Computed values

Crystal & Symmetry & Theory & Remark & Formation energy referenced to the Cm phases of ZrTaSnTe$_{6}$ and TiTaSnTe$_{6}$ [meV/atom] \\
\hline
Sn$_{2}$Ta$_{2}$TiZrTe$_{12}$ & P1, triclinic & r²SCAN+rVV10 & doubtful: it includes the strain energy of another functional's geometry & 2.060 \\